First-principles data

Formula; Symmetry; System; Functional; Remark; E(1−/0) - E_VBM [eV]; E_CBM - E(1−/0) [eV]
MgO; Fm-3m; Li on Mg's site next to Sc on Mg's site; PBE0; at or just beyond a band edge in HSE06; 7.10; 0.18